First-principles data

1. Y2ScAlO6 (space group R-3): DFT (PBEsol) volume 11.2 Å³ per atom
2. NiAgCu3Al2 (space group Cm): MACE-MPA-0 (machine-learned potential) elastic Debye temperature 326.2 K